First-principles data

the reaction cyclo[CH(SiI3)CHCHCHCH]* → cyclo[CH(SiI2)CHCHCHCH]* + I* on Si-terminated tetragonal MoSi2(112) by harmonic transition-state theory on rev-vdW-DF2 (remark: this method missed its lab check on barriers; the surface itself rearranges; the barrier may be too low, as DFT didn't follow the whole path) → log10 of the backward rate constant in site⁻¹ s⁻¹ at 300 °C and unit coverages -1.9
Mo(HCl)NCl2* → MoNCl2* + HCl* on the Mo/N-terminated β-Mo2N(001) surface by harmonic transition-state theory on r²SCAN+rVV10//rev-vdW-DF2 (remark: the same calculation in rev-vdW-DF2 missed its lab check on barriers) → log10 of the backward rate constant in site⁻¹ s⁻¹ at 300 °C and unit coverages 10.9
the reaction acac* + CH3CH2OH* → Hacac* + CH3CH2O* on Rh(111), Hacac: acetylacetone (enol), acac: acetylacetonate by harmonic transition-state theory on rev-vdW-DF2 (remark: this method missed its lab check on barriers) → log10 of the backward rate constant in site⁻¹ s⁻¹ at 300 °C and unit coverages 11.6
SiCl$_{3}$N(C(CH$_{3}$)(NCH(CH$_{3}$)$_{2}$))(CH(CH$_{3}$)$_{2}$)* decomposition to SiCl$_{3}$* and iPr-amd* on NiSi(111) with Ni/Si termination, iPr-amd: N,N'-diisopropylacetamidinate by harmonic transition-state theory on r²SCAN+rVV10//rev-vdW-DF2 (remark: the same calculation in rev-vdW-DF2 missed its lab check on barriers; only an estimate, as no saddle converged) → log10 of the backward rate constant in site⁻¹ s⁻¹ at 300 °C and unit coverages -13.7, log10 of the reactive uptake coefficient per gas-surface collision at T = 300 °C -6.8
surface reaction SiH$_{3}$F_ads → SiH$_{3}$_ads + F_ads on single-crystal Ir(111) by harmonic transition-state theory on optB88-vdW//rev-vdW-DF2 (remark: the same calculation in rev-vdW-DF2 missed its lab check on barriers; it probably has a faster way to split; only an estimate, as no saddle converged; a reactant or product has no intact minimum) → log10 of the backward rate constant in site⁻¹ s⁻¹ at 300 °C and unit coverages 13.1
the reaction H2O* + O* → 2 OH* on Sc/Si-terminated ScSi(010) (axes c < a < b) by harmonic transition-state theory on optB88-vdW//rev-vdW-DF2 (remark: the same calculation in rev-vdW-DF2 missed its lab check on barriers) → log10 of the backward rate constant in site⁻¹ s⁻¹ at 300 °C and unit coverages 3.1
I atom transfer from adsorbed SiI$_{4}$ to the Si-terminated TaSi$_{2}$(10-12) surface, leaving SiI$_{3}$* by harmonic transition-state theory on optB88-vdW//rev-vdW-DF2 (remark: the same calculation in rev-vdW-DF2 missed its lab check on barriers; the surface itself rearranges; it probably has a faster way to split) → log10 of the backward rate constant in site⁻¹ s⁻¹ at 300 °C and unit coverages -1.9
the reaction AlF2I* → AlFI* + F* on Al/Ir-terminated IrAl(110) by harmonic transition-state theory on RPBE//rev-vdW-DF2 → log10 of the backward rate constant in site⁻¹ s⁻¹ at 300 °C and unit coverages 10.7, log10 of the reactive uptake coefficient per gas-surface collision at T = 300 °C 0.0
the reaction AlH(CH3)2I* → AlH(CH3)2* + I* on Al-terminated γ-TiAl(110) by harmonic transition-state theory on rev-vdW-DF2 (remark: this method missed its lab check on barriers; only an estimate, as no saddle converged) → log10 of the backward rate constant in site⁻¹ s⁻¹ at 300 °C and unit coverages 9.7
N atom transfer from adsorbed CH$_{2}$N to the Si-terminated CoSi$_{2}$(111) surface, leaving CH$_{2}$* by harmonic transition-state theory on rev-vdW-DF2 (remark: this method missed its lab check on barriers; the surface itself rearranges) → log10 of the backward rate constant in site⁻¹ s⁻¹ at 300 °C and unit coverages 3.0
loss of one H atom from adsorbed AlHCl to the Al/Co-terminated CoAl(110) surface, leaving AlCl* and H* by harmonic transition-state theory on r²SCAN+rVV10//rev-vdW-DF2 (remark: the same calculation in rev-vdW-DF2 missed its lab check on barriers; the slab's lower magnetic state isn't used) → log10 of the backward rate constant in site⁻¹ s⁻¹ at 300 °C and unit coverages 11.9
surface reaction MoO$_{2}$I$_{2}$_ads → MoO$_{2}$I_ads + I_ads on single-crystal Mo(110) by harmonic transition-state theory on rev-vdW-DF2 (remark: this method missed its lab check on barriers; a bond is so stretched that an adsorbate may be little more than its pieces; it probably has a faster way to split) → log10 of the backward rate constant in site⁻¹ s⁻¹ at 300 °C and unit coverages 6.3